Computed values

Within LDA, columbite titanium dioxide (-1% uniaxial strain along [001]) (remark: doubtful) is found to have an electron effective mass of 1.96 m0. Measurements on unstrained TiO2 (anatase, I41/amd) find an electron mass of 1 m_e (single crystal).

Within r2SCAN, Pb2SrBaO6 [Pmma] (Pmma order with 33% unlike pairs) is found to have a formation energy per atom of -1.95 eV/atom.